Calculated properties

[DD-RSH-CAM with spin-orbit coupling] Ag2BeGeSe4 (space group I-4): calculated lowest direct band-to-band transition energy minus band gap in DD-RSH-CAM = 0.01 eV
[DD-RSH-CAM with spin-orbit coupling] LaGaOSe₂ (space group Pca2₁): calculated lowest direct band-to-band transition energy minus band gap in DD-RSH-CAM = 0.00 eV
[DD-RSH-CAM with spin-orbit coupling] RbAlF₄ (space group P4/mbm): calculated lowest direct band-to-band transition energy minus band gap in DD-RSH-CAM = 0.18 eV
[DD-RSH-CAM with spin-orbit coupling] Cu₂MgIn₂S₅ (space group Cm): calculated lowest direct band-to-band transition energy minus band gap in DD-RSH-CAM = 0.00 eV
[DD-RSH-CAM with spin-orbit coupling] Si2Se (space group Ama2): calculated lowest direct band-to-band transition energy minus band gap in DD-RSH-CAM = 0.00 eV
[DD-RSH-CAM with spin-orbit coupling] SrWN₃ (space group P1): calculated lowest direct band-to-band transition energy minus band gap in DD-RSH-CAM = 0.30 eV
[DD-RSH-CAM] Mg₂Ti₃O₈ (space group P6₃mc): calculated lowest direct band-to-band transition energy minus band gap in DD-RSH-CAM = 0.15 eV
[DD-RSH-CAM with spin-orbit coupling] ordered Ga₀.₂₅Al₀.₇₅P (space group P4̄3m): calculated lowest direct band-to-band transition energy minus band gap in DD-RSH-CAM = 0.00 eV
[DD-RSH-CAM with spin-orbit coupling] langasite-type Sr₃Al₃NbSi₂O₁₄: calculated lowest direct band-to-band transition energy minus band gap in DD-RSH-CAM = 0.05 eV
[DD-RSH-CAM] α-CaAlF₅ (space group C2/c): calculated lowest direct band-to-band transition energy minus band gap in DD-RSH-CAM = 0.00 eV
[DD-RSH-CAM with spin-orbit coupling] AsSe2 (space group C2): calculated lowest direct band-to-band transition energy minus band gap in DD-RSH-CAM = 0.22 eV
[DD-RSH-CAM with spin-orbit coupling] stannite Cu₂ZnGeS₄ (space group I4̄2m): calculated lowest direct band-to-band transition energy minus band gap in DD-RSH-CAM = 0.00 eV
[DD-RSH-CAM with spin-orbit coupling] chalcopyrite LiInTe₂: calculated lowest direct band-to-band transition energy minus band gap in DD-RSH-CAM = 0.00 eV
[DD-RSH-CAM with spin-orbit coupling] Ba₂Ag₂HfSe₅ (space group C2/m): calculated lowest direct band-to-band transition energy minus band gap in DD-RSH-CAM = 0.43 eV
[DD-RSH-CAM with spin-orbit coupling] fergusonite LaNbO₄: calculated lowest direct band-to-band transition energy minus band gap in DD-RSH-CAM = 0.15 eV
[DD-RSH-CAM with spin-orbit coupling] Cu₃Mg₂SbO₆ (space group R3̄c): calculated lowest direct band-to-band transition energy minus band gap in DD-RSH-CAM = 0.00 eV
[DD-RSH-CAM with spin-orbit coupling] Tl₂Te₃ (space group C2/c): calculated lowest direct band-to-band transition energy minus band gap in DD-RSH-CAM = 0.15 eV
[DD-RSH-CAM with spin-orbit coupling] AuSiP (space group R3m): calculated lowest direct band-to-band transition energy minus band gap in DD-RSH-CAM = 0.22 eV
[DD-RSH-CAM with spin-orbit coupling] AgCuAl₂Se₄ (space group I4̄2m): calculated lowest direct band-to-band transition energy minus band gap in DD-RSH-CAM = 0.00 eV
[DD-RSH-CAM with spin-orbit coupling] YInSe₂ (space group R3̄m): calculated lowest direct band-to-band transition energy minus band gap in DD-RSH-CAM = 0.90 eV
[DD-RSH-CAM with spin-orbit coupling] ordered Cd₀.₈Zn₀.₂Te (space group R3m): calculated lowest direct band-to-band transition energy minus band gap in DD-RSH-CAM = 0.00 eV
[DD-RSH-CAM with spin-orbit coupling] beta-Sr₂SiO₄: calculated lowest direct band-to-band transition energy minus band gap in DD-RSH-CAM = 0.04 eV
[DD-RSH-CAM with spin-orbit coupling] BaNb₂O₆ (space group Pbam): calculated lowest direct band-to-band transition energy minus band gap in DD-RSH-CAM = 0.55 eV
[DD-RSH-CAM] Ca4Al2Si2O11 (space group R-3c): calculated lowest direct band-to-band transition energy minus band gap in DD-RSH-CAM = 0.08 eV